Calculated properties

α-cristobalite SiO2(101) with 2.4 OSiMe3 and 2.4 OH per nm², F atom (in a molecule with no bond to the surface; bonded to Cl; accepting an H bond from O; one of 2 alike) of intact adsorbed ClF3, coverage 0.61 per nm²; r²SCAN ΔSCF on r²SCAN+rVV10 geometries (remark: not checked against measurements; one of several forms of this termination; at best metastable, as a reacted form is lower); F 1s core-level shift vs. gas-phase ClF3 (F bonded to Cl, F–Cl bond length 1.71 Å): -2.15 eV; initial-state part of the F 1s shift (relative to F bonded to Cl in gaseous ClF3, F-Cl 1.71 Å): -0.73 eV; final-state (screening) part of the F 1s shift (relative to F bonded to Cl in gaseous ClF3, F-Cl 1.71 Å): -1.42 eV